Calculated properties

crystal	symmetry	method	result	experiment
triclinic MoBe8Si7As12P4	P1, #1	r²SCAN	ΔH_f -0.27 eV per atom	-
Ti3GeN	Cmcm	r²SCAN+rVV10	surface energy weighted by Wulff facet area fractions 2.27 J m-2; dominant facet family's share of the equilibrium crystal shape (ECS) area 51 %; equilibrium crystal shape (ECS) flatness 1.02; elongation ratio of the Wulff shape 1.18; equilibrium crystal shape (ECS) sphericity Ψ 0.91; formation energy E_f of 5 nm NPs -1.059 eV per atom	-
wurtzite zinc oxide	P6_3mc, #186	DD-RSH-CAM with spin-orbit coupling	calculated band gap E_g 3.92 eV	band gap = 3.2 eV (bulk)
tetragonal KBaBiO4	P4/nmm, #129	r²SCAN+rVV10	cell volume per atom 17.1 Å³/atom	-
rhombohedral ZnAlAsS	R3m, #160	HSE06	calculated band gap E_g 2.22 eV	-
monoclinic SrZnAs2O7(10-2) surface	P2_1/c, #14	r²SCAN	surface energy σ 0.66 J m-2	-
orthorhombic SrSbO2Cl	Cmcm, #63	DD-r²SCANH with spin-orbit coupling	E_g^dir − E_g (DD-r2SCANH) 0.08 eV	-
orthorhombic CaTi2SnO6	Amm2, #38	HSE06 with spin-orbit coupling where it matters, at 300 K	electron density-of-states effective mass (HSE06) 2.54 m_0	-